Calculated properties

Compound; Space group; Method; SOC-corrected r2SCAN band gap [eV]
Mg3PN; R-3c; r²SCAN+SOC; 2.09